| compound | symmetry | theory | result |
|---|---|---|---|
| Ba4MgAg3 | Pmm2 | r2SCAN meta-GGA | closest Mg–Ag contact distance 2.92 Å; NN Ag–Ag separation 2.96 Å; closest Ba–Ag contact distance 3.45 Å; closest Ba–Mg contact distance 3.60 Å |
| SrPdH3 | Pm-3m | r2SCAN meta-GGA | mean Bader basin volume V_Bader of Sr 17.4 Å^3; mean Bader basin volume V_Bader of Pd 19.3 Å^3; mean Bader basin volume V_Bader of H 6.4 Å^3 |
| Sr3Zn4Sn4 | Immm | r2SCAN meta-GGA | width of the hyperbolic region 0.05 eV; average interband contribution to Im(ε) in the 800–2500 nm range 24 |
| C1b MnPtSn | - | r2SCAN meta-GGA | average interband contribution to Im(ε) in the 800–2500 nm range 18 |